First-principles data

At the r2SCAN level, Tl6SiGeF14 (Cmmm) ((100) biaxial strain, ε∥ = +2.4%, ε⊥ = 0) shows a CBM effective mass of 0.50 m_e.
According to GFN1-xTB (tight binding), willemite-II Si3N4 (I-43d) (+2.4% uniaxial strain along [111]) has a CBM effective mass of 0.78 m_e. As measured, Si3N4 (amorphous) has an electron mass of 0.5 m_e (film, approximate value).
At the PBEsol level, In2GaBP4 (Pm) (remark: doubtful: the gap is so narrow that the bands may be inverted) shows a CBM effective mass of 0.22 m_e.
At the PBEsol level, ordered Hf0.25Zr0.75O2 (P-4m2) (sheared by +3.6% between the [110] and [001] axes) shows a CBM effective mass of 0.82 m_e.
According to GLLB-SC, Sn2Ge2Se3Te (Pm) (+0.8% uniaxial strain along [010]) has a CBM effective mass of 0.22 m_e.
At the optB88-vdW level, wurtzite aluminum antimonide ((0001) plane strained biaxially by +0.75%) shows a CBM effective mass of 0.15 m_e. When unstrained AlSb (zincblende, F-43m) is measured, the electron mass is 0.39 m_e (X minimum).
According to PBE+D3, the calcium magnesium antimonide CaMg2Sb2 (P-3m1) (uniaxially strained by +2.4% along [1-100], zero transverse strain) has a CBM effective mass of 0.27 m_e.
At the WC level, corundum-type In2O3 (R-3c) shows a CBM effective mass of 0.13 m_e. Experiment gives In2O3 (Ia-3) an electron mass of 0.3 m_e (density-of-states).
According to r2SCAN, the tantalum niobium oxide TaNbO5 (C2/m) (under uniaxial strain of -2.4% in the [010] direction) has a CBM effective mass of 0.90 m_e.
According to WC, the indium gallium yttrium nitride InGa4YN6 (P3m1) has a CBM effective mass of 0.14 m_e.
According to revPBE, B6N5P (R3) has a CBM effective mass of 0.42 m_e.
At the PBEsol level, α-V2O5 (Pmmn) (-2.4% biaxial strain in the (001) plane) shows a CBM effective mass of 3.09 m_e.
At the PBE level, the copper indium scandium oxide Cu2InScO4 (P-3m1) shows a CBM effective mass of 0.48 m_e.
At the mBJ level, ScIn3N4 (Pm) shows a CBM effective mass of 0.24 m_e.
At the r2SCAN level, Cd6TeS3Se2 (Cm) ((001) plane strained biaxially by -1%) shows a CBM effective mass of 0.12 m_e.
According to PBEsol, the indium gallium aluminum nitride InGaAl2N4 (P-42m) (sheared by +6.75% between the [110] and [001] axes) has a CBM effective mass of 0.20 m_e.
According to PBEsol, the barium lead hafnium oxide BaPbHf2O6 (Pm) (remark: doubtful) has a CBM effective mass of 0.81 m_e.
According to PBE, PbCdTe2 (R3m) has a CBM effective mass of 0.22 m_e.
According to LDA, ZrSi2O6 (C222) (at 1.5 GPa) has a CBM effective mass of 0.57 m_e.
At the revTPSS level, MgCdGe2P4 (I-4) (+2.4% biaxial strain in the (001) plane, other dimensions held) shows a CBM effective mass of 0.13 m_e.
At the r2SCAN level, the lead titanium tin oxide PbTi2SnO6 (P4mm) ((110) plane strained biaxially by -0.75%) (remark: doubtful) shows a CBM effective mass of 1.02 m_e.
According to rev-vdW-DF2, the lead bismuth niobium oxide Pb2BiNbO6 (Pmm2) (external pressure of 2 GPa) has a CBM effective mass of 0.51 m_e.
According to PBE, hafnium germanate (HfGeO4) (Cmmm) (cell parameters taken from HfSiO4) has a CBM effective mass of 0.39 m_e.
At the PBE+D3(BJ) level, Zn4S3Se (P3m1) shows a CBM effective mass of 0.17 m_e.
According to r2SCAN, the lanthanum scandium sulfide LaScS3 (P3m1) has a CBM effective mass of 1.56 m_e.
According to PBE, Sn2Ge3SiN8 (Pm) ((001) plane strained biaxially by +1%) has a CBM effective mass of 0.21 m_e.
According to PBE, Y3Al2BN6 (P3m1) has a CBM effective mass of 0.26 m_e.
According to r2SCAN, monoclinic tungsten trioxide (P21/c) (remark: doubtful) has a CBM effective mass of 0.45 m_e. Experimentally, WO3 (P21/c) has an electron mass of 0.9 m_e (298 K, approximate value).
According to r2SCAN, GeHf2N4 (Pm) has a CBM effective mass of 0.42 m_e.
According to r2SCAN, the rubidium scandium chloride Rb3ScCl6 (Fm-3m) (remark: doubtful) has a CBM effective mass of 2.57 m_e.
According to PBEsol, the calcium lead niobium sulfide Ca3Pb3Nb4S16 (C2/m) has a CBM effective mass of 0.82 m_e.
At the PBEsol level, GeSi2N4 (Pm) ((001) plane strained biaxially by -2.4%) shows a CBM effective mass of 0.44 m_e.